Computed values

Task: estimate the DFT (r2SCAN) result for Ba4Mg3Zn (space group No. 25).
Answer: magnetisation 0.025 T and spin polarisation at Fermi level 27 %

Q: What does DFT (r2SCAN) give for Ba5Bi5O13 (space group No. 5)?
A: The density is 7.66 g/cm³.

Task: estimate the hybrid DFT (HSE06) result for RbHgPd2F8 (space group No. 2).
Answer: sizes of the largest moments within atomic spheres (Pd) 0.30 μB

Q: What does DFT (r2SCAN) give for Y2Ta3Si4 (space group P21/c)?
A: The states at the Fermi level is 0.42 per eV per atom.